Calculated properties

## MFM capacitor at 0 V (ferroelectric: Pca21 Hf0.5Zr0.5O2 (111), both electrodes: Ir (111)), 6 cation planes thick, ordered alloy, fcc Ir strained to fit the film, abrupt single-domain model, polarization counted from cubic fluorite, with 1/2 O removed and 1/2 N added for each outermost cation at its top interface, at the bottom electrode
LDA on r²SCAN+rVV10 geometries results
remark: the same calculation in r2SCAN+rVV10 missed its lab check; includes any change in the interface's bonding
ΔφBn on switching P from pointing toward the electrode to pointing away from it: -0.17 eV

## wurtzite Al0.67Sc0.33N(0001) film sandwiched between two Mo(110) electrodes under short-circuit boundary conditions, 8 cation planes thick, ordered alloy with zigzag chains of the rarer cation, bcc Mo strained to fit the film, abrupt single-domain model, with 1 N removed and 1 O added for each outermost cation at its top interface, at the top electrode
RPBE on r²SCAN+rVV10 geometries results
remark: the same calculation in r2SCAN+rVV10 missed its lab check; includes any change in the interface's bonding
ΔφBn on switching P from pointing toward the electrode to pointing away from it: 0.10 eV

## a shorted capacitor of polar (Pca21) HfO2 (001) between N-ended VN(111) electrodes, 8 cation planes thick, rock-salt VN strained to fit the film, abrupt single-domain model, polarization counted from cubic fluorite
spin-polarized r²SCAN+rVV10 on geometries relaxed without spin results
remark: the same calculation in r2SCAN+rVV10 missed its lab check; an electrode reconstructed; includes any change in the interface's bonding
ΔφBn on switching P from pointing toward the electrode to pointing away from it: -2.06 eV

## MFM capacitor at V = 0 (film: Pca21 Hf0.5Zr0.5O2 (001), both electrodes: W (110)), 8 cation planes thick, ordered alloy, bcc W strained to fit the film, abrupt single-domain model, polarization counted from cubic fluorite, with 1/2 O added and 1/2 H added for each outermost cation at its top interface, at the bottom electrode
LDA on r²SCAN+rVV10 geometries results
remark: the same calculation in r2SCAN+rVV10 missed its lab check; includes any change in the interface's bonding
ΔφBn on switching P from pointing toward the electrode to pointing away from it: -0.44 eV

## short-circuited TiN(111)/Pca2_1-Hf0.5Zr0.5O2(001)/TiN(111) heterostructure with each electrode terminated by its Ti plane, 8 cation planes thick, ordered alloy, rock-salt TiN strained to fit the film, abrupt single-domain model, polarization counted from cubic fluorite, with 1/6 O added for each outermost cation at its top interface, at the bottom electrode
RPBE on r²SCAN+rVV10 geometries results
remark: the same calculation in r2SCAN+rVV10 missed its lab check; sensitive to spin; includes any change in the interface's bonding
ΔφBn on switching P from pointing toward the electrode to pointing away from it: 0.50 eV

## MFM capacitor at 0 V (ferroelectric: Pca21 Hf0.5Zr0.5O2 (001), both electrodes: Si-terminated CoSi2 (001)), 8 cation planes thick, ordered alloy, fluorite-type CoSi2 strained to fit the film, abrupt single-domain model, polarization counted from cubic fluorite, with 1/2 O removed for each outermost cation at its top interface, at the bottom electrode
RPBE on r²SCAN+rVV10 geometries results
remark: the same calculation in r2SCAN+rVV10 missed its lab check; the electrode is strained by up to 5.1%; includes any change in the interface's bonding
ΔφBn on switching P from pointing toward the electrode to pointing away from it: -0.11 eV

## a shorted capacitor of wurtzite Ga0.67Sc0.33N (0001) between Ir-ended IrAl(001) electrodes, 8 cation planes thick, ordered alloy with zigzag chains of the rarer cation, CsCl-type IrAl strained to fit the film, abrupt single-domain model
RPBE on r²SCAN+rVV10 geometries results
remark: the same calculation in r2SCAN+rVV10 missed its lab check; includes any change in the interface's bonding
ΔφBn on switching P from pointing toward the electrode to pointing away from it: 0.18 eV

## ferroelectric orthorhombic (Pca2_1) HfO2 (001) film sandwiched between short-circuited VO2-terminated SrVO3(001) electrodes, cation-plane thickness 8, cubic SrVO3 perovskite electrodes strained to the film, idealized abrupt single-domain model, P measured from cubic fluorite
RPBE on r²SCAN+rVV10 geometries results
remark: the same calculation in r2SCAN+rVV10 missed its lab check; the electrode is strained by up to 7.2%; an electrode reconstructed; sensitive to spin; includes any change in the interface's bonding
ΔφBn on switching P from pointing toward the electrode to pointing away from it: -0.83 eV